Computed values

hexagonal CuPtPdMg3Y3 [#174] by r²SCAN -> wavelength at the reflectance minimum 400 nm, reflectance at the local minimum of the reflection spectrum 45 %
Y4GePTe2 [P2/m] by r²SCAN+rVV10 -> wavelength at the reflectance minimum 480 nm, reflectance at the local minimum of the reflection spectrum 31 %
monoclinic La4Sb2PN2 [#12] by r²SCAN+rVV10 -> wavelength at the reflectance minimum 620 nm, reflectance at the local minimum of the reflection spectrum 25 %
cubic MnHf [#221] by r²SCAN -> wavelength at the reflectance minimum 540 nm, reflectance at the local minimum of the reflection spectrum 31 %
D0a Pt3Nb by r²SCAN -> wavelength at the reflectance minimum 700 nm, reflectance at the local minimum of the reflection spectrum 54 %
orthorhombic GaFrP [#71] by r²SCAN+rVV10 -> wavelength at the reflectance minimum 740 nm, reflectance at the local minimum of the reflection spectrum 20 %
hexagonal ZnPdSc [#189] by r²SCAN -> wavelength at the reflectance minimum 400 nm, reflectance at the local minimum of the reflection spectrum 42 %
Sc4Rh2Pt3 [C2/m] by r²SCAN -> wavelength at the reflectance minimum 440 nm, reflectance at the local minimum of the reflection spectrum 41 %
tetragonal Ru2Y3Ca [#123] by r²SCAN -> wavelength at the reflectance minimum 410 nm, reflectance at the local minimum of the reflection spectrum 35 %
orthorhombic RhTi [#65] by r²SCAN -> wavelength at the reflectance minimum 500 nm, reflectance at the local minimum of the reflection spectrum 46 %
tetragonal Zn2Au5Sr2 [#123] by r²SCAN -> wavelength at the reflectance minimum 600 nm, reflectance at the local minimum of the reflection spectrum 63 %
tetragonal CuYSi [#109] by r²SCAN -> wavelength at the reflectance minimum 440 nm, reflectance at the local minimum of the reflection spectrum 24 %